Simulation summary

crystal & system & theory & remark & shortest Ti-Ti distance in the cluster [Å] & min. distance to a surface oxygen atom [Å] & Bader net charge on the supported cluster (positive = electron-deficient) [e] & net spin magnetisation of the cluster by Hirshfeld partitioning [μ_B] & cluster–support adhesion energy, E_adh (gas-phase cluster fixed in the adsorbed geometry as reference, positive for binding) [eV] \\
\hline
3-atom titanium cluster on the bare (110) surface of rutile TiO₂ & lowest heaped or upright form & r²SCAN+rVV10 & depends on the slab's thickness & 2.62 & 1.83 & 2.82 & 2.3 & 9.95 \\